First-principles data

Crystal & Space group & Method & Result \\
\hline
CsCoRuCl6 & C2 & r²SCAN+U+rVV10 & hole band mass in a direction inclined at 5° to [100] 4.9 mₑ; m$_h$ at 5° to the (001) plane normal 33 mₑ \\
F$_6$GdY & P-6, #174 & r²SCAN & effective mass of holes in the a–b plane 19 mₑ; hole effective mass along c 6.9 mₑ \\
F$_3$NbO & P-1, #2 & r²SCAN+rVV10 & m$_h$* (∥ b) 4.9 mₑ \\
Tl3Mn2Br2Cl5 & I4/mmm & r²SCAN+U+rVV10 & effective mass of holes in the a–b plane 9.5 mₑ; hole effective mass along c 5.2 mₑ \\
AgBa$_2$NaO$_4$ & P4/mmm, #123 & r²SCAN & effective mass of holes in the a–b plane 2.1 mₑ; hole effective mass along c 1.6 mₑ \\
RaSrPo2 & R-3m & r²SCAN+rVV10 & effective mass of holes in the a–b plane 0.68 mₑ; hole effective mass along c 0.60 mₑ \\
AlAs$_3$Cs$_6$ & P2$_1$/m, #11 & r²SCAN+rVV10 & valence-band hole effective mass at an angle of 3° to c 1.3 mₑ; m$_h$* (∥ b) 1.9 mₑ; m* of holes at 3° from the normal to (100) 2.7 mₑ \\
K$_3$NaO$_9$Re$_2$ & P6$_3$/mmc, #194 & r²SCAN & effective mass of holes in the a–b plane 3.6 mₑ \\